| Compound | Symmetry | Case | Theory | Remark | Result |
|---|---|---|---|---|---|
| baddeleyite (ZrO2) | - | Ta–Ge defect pair (TaZr–GeZr), charge 0, spin 1/2, about C1 symmetry, nucleus: Zr with 7 O at 2.05 to 2.28 Å, 3.65 Å from the atom with the most spin | HSE06 | not checked against measurements; this charge is never the stable one | quadrupolar coupling constant of ⁹¹Zr -20.4 MHz; asymmetry parameter η 0.76 |
| Hf1 O4 Zr1 | No. 7 | La–F defect pair (LaHf–FO), polar orthorhombic phase, Hf and Zr in alternate (001) planes, charge +1, spin 1/2, on the O site with 1 Hf and 2 Zr at a mean 2.11 Å, about C1 symmetry, nucleus: Zr with 7 O at 2.01 to 2.35 Å, 2.11 Å from the atom with the most spin | DD-PBE0 on HSE06 geometries | a lower, rearranged state exists | quadrupolar coupling constant of ⁹¹Zr -16.1 MHz; Voronoi spin population of the atom -0.011 electrons |